DFT results

Task: estimate the HSE06 on r²SCAN geometries result for a Zn atom (bonded to 4 O at 1.89 to 2.05 Å) in reduced-density amorphous InGaZnO$_{4}$ (ρ = 4.75 g cm⁻³) (no defects, quench #1) (remark: such values missed their lab check; a learned potential made the glass).
Answer: electric quadrupole interaction constant C_Q(⁶⁷Zn) 24.5 MHz